Relaxed structures from a DFT study of Ru(EtCp)2 adsorbed on hydroxylated monoclinic HfO2(001), with 7.6 bridging OH per nm²

They can include metastable forms and reference structures, such as a clean host or a free molecule. Learned potentials proposed many of the starting structures, and made any amorphous part.

A slab (C14H34Hf32O72Ru), relaxed in r2SCAN+rVV10 with the first 36 atoms held:
153
Lattice="10.179 0 0 0 10.3684 0 0 0 35" pbc="T T F"
H 3.292 1.962 5
H 8.381 1.962 5.001
H 3.289 7.146 5
H 8.379 7.145 5
O 3.831 1.323 5.473
O 8.92 1.323 5.473
O 3.829 6.508 5.472
O 8.919 6.507 5.472
H 0.565 0.193 5.641
H 5.654 0.192 5.641
H 0.564 5.377 5.64
H 5.653 5.374 5.643
O 4.339 3.885 5.775
O 9.429 3.885 5.775
O 4.34 9.069 5.774
O 9.429 9.069 5.774
O 1.188 0.791 6.1
O 6.277 0.791 6.099
O 1.187 5.975 6.099
O 6.276 5.973 6.1
Hf 2.993 4.966 6.691
Hf 8.083 4.966 6.691
Hf 2.994 10.15 6.691
Hf 8.083 10.15 6.691
Hf 5.069 2.405 6.925
Hf 10.159 2.406 6.925
Hf 5.069 7.59 6.924
Hf 10.158 7.59 6.924
O 1.733 3.438 7.218
O 6.823 3.437 7.218
O 1.733 8.621 7.218
O 6.823 8.621 7.218
O 3.591 1.225 8.029
O 8.681 1.225 8.029
O 3.591 6.409 8.028
O 8.681 6.409 8.028
O 4.034 3.887 8.313
O 9.123 3.887 8.313
O 4.034 9.072 8.312
O 9.124 9.072 8.31
O 0.815 1.644 8.835
O 5.904 1.644 8.835
O 0.816 6.827 8.834
O 5.904 6.827 8.835
Hf 2.463 2.771 9.203
Hf 7.552 2.771 9.203
Hf 2.462 7.956 9.202
Hf 7.553 7.956 9.201
Hf 4.699 0.218 9.656
Hf 9.789 0.218 9.655
Hf 4.7 5.402 9.655
Hf 9.79 5.402 9.654
O 1.298 4.256 9.949
O 1.299 9.445 9.946
O 6.387 9.445 9.945
O 6.387 4.257 9.95
O 3.13 1.329 10.599
O 8.219 1.328 10.598
O 3.131 6.512 10.597
O 8.22 6.51 10.594
O 3.625 3.839 10.88
O 8.712 3.84 10.882
O 3.622 9.025 10.877
O 8.713 9.023 10.869
O 0.361 0.906 11.537
O 5.45 0.904 11.537
O 0.365 6.088 11.527
O 5.451 6.086 11.535
Hf 2.057 4.949 11.821
Hf 7.146 4.95 11.822
Hf 2.056 10.134 11.821
Hf 7.147 10.134 11.816
Hf 4.29 2.402 12.277
Hf 9.378 2.404 12.276
Hf 4.286 7.584 12.272
Hf 9.382 7.584 12.265
O 0.858 3.515 12.633
O 5.955 3.506 12.633
O 0.866 8.688 12.618
O 5.954 8.687 12.617
O 2.713 1.283 13.174
O 7.801 1.285 13.173
O 2.709 6.465 13.17
O 7.809 6.471 13.165
O 3.173 3.947 13.442
O 3.173 9.13 13.441
O 8.269 9.136 13.421
O 8.263 3.953 13.45
O 5.001 1.76 14.283
O 10.085 1.774 14.275
O 4.993 6.947 14.264
O 10.091 6.939 14.26
Hf 1.679 2.767 14.547
Hf 1.678 7.944 14.545
Hf 6.772 7.931 14.526
Hf 6.769 2.764 14.556
Hf 3.743 0.214 14.792
Hf 8.846 0.209 14.774
Hf 3.75 5.4 14.793
Hf 8.838 5.397 14.8
O 5.574 4.401 15.338
O 0.513 9.618 15.302
O 5.567 9.596 15.323
O 0.484 4.392 15.353
O 2.386 1.29 15.723
O 7.49 1.278 15.725
H 6.205 5.058 15.718
O 7.412 6.411 15.685
O 2.413 6.486 15.719
H 1.132 10.259 15.715
H 6.215 10.254 15.661
H 1.089 4.985 15.842
O 8.046 8.981 15.891
O 2.923 3.849 16.002
O 8.024 3.836 16.014
O 2.931 9.034 16.007
H 8.6 3.18 16.415
H 3.474 8.365 16.434
H 3.463 3.206 16.468
H 9.53 7.357 16.658
H 8.152 8.762 16.833
H 5.243 8.294 17.554
C 9.827 7.223 17.686
H 6.185 6.827 17.798
H 1.262 8.751 17.886
H 6.867 9.963 17.933
H 4.436 6.824 18.128
C 5.355 7.415 18.196
C 0.662 7.979 18.345
H 8.492 5.578 18.411
C 9.276 6.292 18.619
C 7.284 9.73 18.902
H 8.919 0.881 19.078
Ru 8.921 8.321 19.353
C 8.366 0.064 19.516
H 2.739 9.516 19.546
C 5.621 7.835 19.637
C 0.751 7.526 19.697
C 6.808 8.732 19.812
C 9.959 6.483 19.86
H 4.743 8.36 20.028
H 5.753 6.949 20.265
C 2.209 9.429 20.497
H 1.368 10.124 20.465
H 2.577 7.322 20.749
C 1.719 8.005 20.733
H 9.777 5.937 20.774
C 8.561 9.882 20.818
C 7.604 8.836 20.997
H 2.891 9.746 21.288
H 9.298 10.198 21.541
H 1.252 7.926 21.72
H 7.492 8.222 21.879

A slab (C14H34Hf32O72Ru), relaxed in r2SCAN+rVV10 with the first 36 atoms held:
153
Lattice="10.179 0 0 0 10.3684 0 0 0 35" pbc="T T F"
H 3.292 1.962 5
H 8.381 1.962 5.001
H 3.289 7.146 5
H 8.379 7.145 5
O 3.831 1.323 5.473
O 8.92 1.323 5.473
O 3.829 6.508 5.472
O 8.919 6.507 5.472
H 0.565 0.193 5.641
H 5.654 0.192 5.641
H 0.564 5.377 5.64
H 5.653 5.374 5.643
O 4.339 3.885 5.775
O 9.429 3.885 5.775
O 4.34 9.069 5.774
O 9.429 9.069 5.774
O 1.188 0.791 6.1
O 6.277 0.791 6.099
O 1.187 5.975 6.099
O 6.276 5.973 6.1
Hf 2.993 4.966 6.691
Hf 8.083 4.966 6.691
Hf 2.994 10.15 6.691
Hf 8.083 10.15 6.691
Hf 5.069 2.405 6.925
Hf 10.159 2.406 6.925
Hf 5.069 7.59 6.924
Hf 10.158 7.59 6.924
O 1.733 3.438 7.218
O 6.823 3.437 7.218
O 1.733 8.621 7.218
O 6.823 8.621 7.218
O 3.591 1.225 8.029
O 8.681 1.225 8.029
O 3.591 6.409 8.028
O 8.681 6.409 8.028
O 4.035 3.888 8.311
O 9.124 3.888 8.312
O 4.034 9.071 8.312
O 9.124 9.072 8.312
O 0.815 1.643 8.835
O 5.904 1.645 8.836
O 0.814 6.828 8.835
O 5.903 6.831 8.837
Hf 2.464 2.772 9.202
Hf 7.552 2.773 9.203
Hf 2.462 7.955 9.203
Hf 7.553 7.956 9.203
Hf 4.7 0.217 9.655
Hf 9.79 0.218 9.656
Hf 4.699 5.402 9.655
Hf 9.788 5.402 9.656
O 1.298 4.26 9.945
O 6.39 4.265 9.943
O 1.297 9.441 9.95
O 6.39 9.444 9.946
O 3.13 1.326 10.596
O 8.22 1.327 10.597
O 3.129 6.512 10.597
O 8.218 6.512 10.599
O 3.624 3.838 10.87
O 8.713 3.84 10.875
O 3.622 9.024 10.878
O 8.714 9.022 10.879
O 0.361 0.902 11.535
O 5.45 0.897 11.534
O 0.36 6.088 11.536
O 5.446 6.084 11.543
Hf 2.057 4.949 11.816
Hf 7.146 4.949 11.82
Hf 2.055 10.133 11.821
Hf 7.148 10.134 11.82
Hf 4.291 2.4 12.267
Hf 9.377 2.401 12.273
Hf 4.289 7.591 12.275
Hf 9.377 7.584 12.277
O 0.865 3.505 12.621
O 5.963 3.489 12.607
O 0.863 8.689 12.631
O 5.954 8.693 12.625
O 2.716 1.287 13.168
O 7.801 1.282 13.171
O 2.711 6.471 13.171
O 7.8 6.468 13.175
O 3.179 3.952 13.423
O 8.265 3.95 13.434
O 3.172 9.14 13.442
O 8.264 9.133 13.442
O 4.995 1.762 14.275
O 10.085 1.762 14.266
O 10.089 6.939 14.281
O 4.986 6.975 14.28
Hf 1.685 2.749 14.533
Hf 6.77 2.757 14.538
Hf 1.678 7.945 14.55
Hf 6.767 7.954 14.547
Hf 3.743 0.217 14.798
Hf 8.84 0.215 14.794
Hf 3.755 5.398 14.771
Hf 8.833 5.393 14.793
O 0.477 4.402 15.336
O 5.611 4.456 15.255
O 0.483 9.582 15.338
O 5.576 9.592 15.342
O 2.323 1.231 15.696
O 7.482 1.284 15.718
H 1.123 5.062 15.674
H 6.231 5.095 15.671
O 2.391 6.458 15.723
O 7.475 6.475 15.722
H 1.113 10.235 15.725
H 6.196 10.215 15.778
O 2.976 3.794 15.895
O 8.009 3.84 15.981
O 2.934 9.011 15.998
O 8.015 9.03 16.002
H 3.502 8.364 16.422
H 8.486 3.22 16.537
H 8.56 8.383 16.455
H 3.073 3.615 16.845
H 4.893 2.664 16.91
H 0.932 2.596 17.486
H 3.452 0.54 17.81
H 1.891 5.158 17.849
C 5.118 2.72 17.965
H 6.153 4.699 18.152
H 4.962 10.091 18.185
H 8.819 1.963 18.277
C 4.19 0.385 18.602
C 0.742 2.486 18.557
H 9.106 3.684 18.602
C 5.776 3.802 18.622
H 1.051 1.467 18.812
C 9.432 2.669 18.846
C 2.043 4.746 18.837
C 4.818 1.703 18.924
C 1.583 3.471 19.308
Ru 3.776 3.554 19.488
H 3.004 9.159 19.454
C 3.519 10.063 19.782
H 9.213 2.509 19.904
C 2.706 5.416 19.909
H 3.161 6.393 19.862
C 5.889 3.459 20.002
H 2.785 0.357 20.245
C 5.299 2.171 20.189
H 4.243 9.778 20.548
C 1.966 3.371 20.683
H 6.339 4.068 20.772
H 5.223 1.643 21.127
C 2.656 4.565 21.055
H 1.761 2.531 21.331
H 3.072 4.782 22.026

A slab (C14H34Hf32O72Ru), relaxed in r2SCAN+rVV10 with the first 36 atoms held:
153
Lattice="10.179 0 0 0 10.3684 0 0 0 35" pbc="T T F"
H 3.292 1.962 5
H 8.381 1.962 5.001
H 3.289 7.146 5
H 8.379 7.145 5
O 3.831 1.323 5.473
O 8.92 1.323 5.473
O 3.829 6.508 5.472
O 8.919 6.507 5.472
H 0.565 0.193 5.641
H 5.654 0.192 5.641
H 0.564 5.377 5.64
H 5.653 5.374 5.643
O 4.339 3.885 5.775
O 9.429 3.885 5.775
O 4.34 9.069 5.774
O 9.429 9.069 5.774
O 1.188 0.791 6.1
O 6.277 0.791 6.099
O 1.187 5.975 6.099
O 6.276 5.973 6.1
Hf 2.993 4.966 6.691
Hf 8.083 4.966 6.691
Hf 2.994 10.15 6.691
Hf 8.083 10.15 6.691
Hf 5.069 2.405 6.925
Hf 10.159 2.406 6.925
Hf 5.069 7.59 6.924
Hf 10.158 7.59 6.924
O 1.733 3.438 7.218
O 6.823 3.437 7.218
O 1.733 8.621 7.218
O 6.823 8.621 7.218
O 3.591 1.225 8.029
O 8.681 1.225 8.029
O 3.591 6.409 8.028
O 8.681 6.409 8.028
O 4.034 3.887 8.313
O 9.123 3.886 8.313
O 4.034 9.072 8.312
O 9.124 9.072 8.31
O 0.816 1.643 8.834
O 5.904 1.644 8.836
O 0.816 6.826 8.833
O 5.904 6.827 8.835
Hf 2.463 2.771 9.204
Hf 7.552 2.771 9.204
Hf 2.462 7.956 9.202
Hf 7.553 7.956 9.202
Hf 4.699 0.218 9.657
Hf 9.789 0.218 9.655
Hf 4.7 5.402 9.656
Hf 9.79 5.401 9.654
O 1.297 4.255 9.949
O 6.388 4.257 9.95
O 1.297 9.444 9.947
O 6.387 9.444 9.945
O 3.13 1.328 10.599
O 8.219 1.327 10.598
O 3.131 6.511 10.596
O 8.22 6.51 10.594
O 3.624 3.838 10.881
O 8.712 3.839 10.882
O 3.621 9.024 10.877
O 8.712 9.023 10.871
O 0.362 0.907 11.536
O 5.45 0.903 11.537
O 0.366 6.089 11.526
O 5.451 6.085 11.535
Hf 2.056 4.947 11.821
Hf 7.145 4.949 11.822
Hf 2.055 10.133 11.821
Hf 7.146 10.133 11.817
Hf 4.289 2.401 12.277
Hf 9.377 2.402 12.277
Hf 4.284 7.582 12.271
Hf 9.382 7.583 12.266
O 0.856 3.515 12.635
O 5.955 3.503 12.631
O 0.863 8.692 12.622
O 5.953 8.686 12.617
O 2.712 1.281 13.175
O 7.8 1.284 13.175
O 2.707 6.463 13.169
O 7.809 6.47 13.163
O 3.172 3.944 13.443
O 3.172 9.128 13.442
O 8.266 9.135 13.426
O 8.263 3.952 13.451
O 5 1.757 14.282
O 10.085 1.767 14.276
O 4.991 6.945 14.263
O 10.091 6.936 14.258
Hf 1.678 2.764 14.549
Hf 1.679 7.943 14.545
Hf 6.768 7.93 14.525
Hf 6.767 2.761 14.554
Hf 3.74 0.212 14.794
Hf 8.844 0.206 14.78
Hf 3.747 5.399 14.794
Hf 8.839 5.398 14.799
O 5.571 4.399 15.335
O 0.504 9.607 15.315
O 5.563 9.592 15.328
O 0.481 4.386 15.355
O 2.389 1.292 15.725
O 7.489 1.278 15.727
H 6.203 5.06 15.706
O 7.409 6.409 15.68
O 2.409 6.484 15.718
H 1.123 10.233 15.748
H 6.21 10.244 15.676
H 1.082 4.974 15.852
O 8.037 8.979 15.902
O 2.92 3.85 16.004
O 8.018 3.835 16.013
O 2.922 9.033 16.008
H 8.598 3.18 16.412
H 3.466 8.367 16.44
H 3.461 3.204 16.466
H 9.691 7.498 16.649
H 8.144 8.718 16.832
H 5.236 8.193 17.515
C 9.851 7.167 17.663
H 6.096 6.679 17.754
H 8.321 5.547 17.943
H 4.334 6.749 18.014
H 6.861 9.83 18.049
C 5.277 7.292 18.135
H 1.352 8.485 18.318
C 9.128 6.139 18.351
C 0.649 7.701 18.555
C 7.253 9.524 19.008
H 8.937 0.602 19.312
Ru 8.831 8.035 19.394
H 9.78 3.298 19.465
C 5.504 7.657 19.597
C 9.657 6.034 19.675
C 8.344 10.149 19.686
C 0.529 7.001 19.793
C 6.723 8.489 19.846
H 4.631 8.208 19.971
H 5.569 6.747 20.201
C 9.994 3.687 20.463
H 0.895 3.824 20.539
H 8.18 4.847 20.631
C 9.259 5.012 20.689
H 1.12 7.174 20.68
C 7.501 8.488 21.048
C 8.497 9.509 20.952
H 9.69 2.937 21.195
H 9.469 5.389 21.694
H 9.236 9.75 21.701
H 7.351 7.823 21.887

A slab (C14H34Hf32O72Ru), relaxed in r2SCAN+rVV10 with the first 36 atoms held:
153
Lattice="10.179 0 0 0 10.3684 0 0 0 35" pbc="T T F"
H 3.292 1.962 5
H 8.381 1.962 5.001
H 3.289 7.146 5
H 8.379 7.145 5
O 3.831 1.323 5.473
O 8.92 1.323 5.473
O 3.829 6.508 5.472
O 8.919 6.507 5.472
H 0.565 0.193 5.641
H 5.654 0.192 5.641
H 0.564 5.377 5.64
H 5.653 5.374 5.643
O 4.339 3.885 5.775
O 9.429 3.885 5.775
O 4.34 9.069 5.774
O 9.429 9.069 5.774
O 1.188 0.791 6.1
O 6.277 0.791 6.099
O 1.187 5.975 6.099
O 6.276 5.973 6.1
Hf 2.993 4.966 6.691
Hf 8.083 4.966 6.691
Hf 2.994 10.15 6.691
Hf 8.083 10.15 6.691
Hf 5.069 2.405 6.925
Hf 10.159 2.406 6.925
Hf 5.069 7.59 6.924
Hf 10.158 7.59 6.924
O 1.733 3.438 7.218
O 6.823 3.437 7.218
O 1.733 8.621 7.218
O 6.823 8.621 7.218
O 3.591 1.225 8.029
O 8.681 1.225 8.029
O 3.591 6.409 8.028
O 8.681 6.409 8.028
O 4.034 3.887 8.313
O 9.123 3.887 8.313
O 4.034 9.072 8.311
O 9.125 9.072 8.309
O 0.814 1.646 8.836
O 5.903 1.645 8.836
O 0.815 6.828 8.836
O 5.903 6.829 8.837
Hf 2.463 2.771 9.204
Hf 7.552 2.771 9.203
Hf 2.463 7.957 9.202
Hf 7.553 7.956 9.201
Hf 4.699 0.217 9.656
Hf 9.789 0.218 9.655
Hf 4.7 5.402 9.656
Hf 9.79 5.401 9.655
O 1.299 4.256 9.948
O 6.389 4.259 9.947
O 1.3 9.449 9.942
O 6.39 9.448 9.941
O 3.129 1.328 10.599
O 8.218 1.327 10.599
O 3.13 6.511 10.597
O 8.22 6.51 10.595
O 3.624 3.838 10.881
O 8.712 3.838 10.882
O 3.623 9.023 10.874
O 8.714 9.022 10.868
O 0.358 0.902 11.541
O 5.448 0.899 11.539
O 0.362 6.082 11.531
O 5.449 6.081 11.536
Hf 2.057 4.947 11.822
Hf 7.144 4.947 11.821
Hf 2.056 10.133 11.818
Hf 7.148 10.133 11.815
Hf 4.288 2.401 12.277
Hf 9.377 2.403 12.279
Hf 4.285 7.582 12.27
Hf 9.381 7.584 12.264
O 0.86 3.511 12.633
O 5.957 3.5 12.626
O 0.872 8.676 12.605
O 5.96 8.678 12.606
O 2.708 1.284 13.174
O 7.8 1.283 13.176
O 2.709 6.463 13.171
O 7.807 6.469 13.164
O 3.173 3.948 13.446
O 3.175 9.132 13.434
O 8.274 9.136 13.421
O 8.262 3.953 13.451
O 4.998 1.761 14.282
O 10.079 1.779 14.281
O 4.989 6.949 14.266
O 10.085 6.944 14.268
Hf 1.677 7.941 14.535
Hf 6.776 7.929 14.516
Hf 1.674 2.77 14.551
Hf 6.766 2.765 14.554
Hf 3.738 0.217 14.788
Hf 8.84 0.214 14.78
Hf 3.746 5.402 14.799
Hf 8.832 5.404 14.801
O 5.573 4.399 15.325
O 0.516 9.614 15.273
O 5.56 9.588 15.303
O 0.48 4.4 15.354
O 2.387 1.294 15.725
O 7.485 1.289 15.728
H 6.196 5.054 15.718
O 7.413 6.422 15.691
O 2.391 6.481 15.719
H 1.124 10.246 15.714
H 6.201 10.232 15.675
H 1.093 5.007 15.818
O 8.03 8.992 15.892
O 2.921 3.849 16.007
O 8.021 3.844 16.02
O 2.926 9.03 15.998
H 8.597 3.184 16.415
H 3.47 8.372 16.438
H 3.47 3.199 16.452
H 8.028 8.762 16.84
H 9.74 7.699 16.966
H 4.575 6.498 17.533
H 5.793 8.54 17.457
H 9.646 0.179 17.553
H 6.086 5.695 17.985
C 9.66 7.493 18.024
H 0.776 1.224 18.142
H 8.519 5.564 18.089
H 1.643 9.329 18.127
H 7.133 0.364 18.23
C 5.067 5.907 18.315
C 0.093 0.418 18.418
H 4.514 4.971 18.401
C 6.109 8.754 18.466
C 9.035 6.353 18.618
C 0.867 9.548 18.868
C 6.82 9.925 18.878
C 0.039 8.31 19.061
H 9.598 0.767 19.202
Ru 8.027 8.151 19.345
C 5.068 6.665 19.638
C 5.858 7.936 19.61
H 1.384 9.772 19.805
H 4.032 6.904 19.917
C 9.203 6.455 20.031
C 9.926 7.659 20.301
C 7.013 9.837 20.288
H 5.457 6.023 20.433
C 6.425 8.614 20.737
H 8.845 5.75 20.765
H 7.514 0.196 20.908
H 0.035 8.022 21.276
H 6.409 8.254 21.755

The free adsorbate (C14H18Ru), relaxed in r2SCAN+rVV10:
33
C14H18Ru
Ru -0.004 0.003 -0.033
C 1.728 -0.218 -1.338
C 2.177 0.16 -0.031
C 2.991 1.361 0.333
C 2.719 2.584 -0.534
C 1.767 -0.877 0.869
C 1.076 -1.882 0.127
C 1.049 -1.472 -1.241
H 1.873 0.348 -2.245
H 2.804 1.601 1.383
H 4.054 1.099 0.265
H 2.974 2.396 -1.578
H 3.31 3.438 -0.2
H 1.662 2.853 -0.493
H 1.961 -0.891 1.932
H 0.656 -2.792 0.527
H 0.601 -2.014 -2.059
C -2.026 0.386 -0.754
C -2.102 -0.202 0.55
C -2.808 -1.464 0.933
C -2.821 -2.527 -0.159
C -1.436 0.69 1.452
C -0.956 1.814 0.714
C -1.319 1.624 -0.654
H -2.43 -0.034 -1.662
H -2.339 -1.864 1.836
H -3.841 -1.218 1.21
H -1.802 -2.775 -0.461
H -3.356 -2.181 -1.044
H -3.313 -3.436 0.189
H -1.325 0.534 2.515
H -0.421 2.66 1.119
H -1.104 2.298 -1.469
